| Compound | Case | Method | Remark | Lower bound on log10 of the ratio of uptake rates, Pt(111) to HfO2, at 150 °C | Lower bound on log10 of the ratio of uptake rates, Pt(111) to HfO2, at 250 °C | Lower bound on log10 of the ratio of uptake rates, Pt(111) to HfO2, at 350 °C | log10(uptake rate on Pt(111) / uptake rate on HfO2) at 150 °C, upper limit | log10(uptake rate on Pt(111) / uptake rate on HfO2) at 250 °C, upper limit | log10(uptake rate on Pt(111) / uptake rate on HfO2) at 350 °C, upper limit |
|---|---|---|---|---|---|---|---|---|---|
| bare Pt(111) versus amorphous HfO2 with 6.7 OH per nm² | initial uptake of tetrakis(dimethylamido)hafnium after the inhibitor acetylacetone (enol) (100 Pa; a full layer wherever it stays), precursor at 10 Pa | transition-state theory on optB88-vdW//r2SCAN+rVV10 (no better than guessing on published processes) | r2SCAN+rVV10 missed its lab check on sticking probabilities; first steps on ideal surfaces, not a film's selectivity; one patch of a glass that a learned potential made; the limits are for a further step that takes 1 s or no time; this approach missed its lab check on selectivity; uptake on HfO2 may be too low | 12.4 | 10.9 | 9.2 | 18.5 | 18.5 | 16.4 |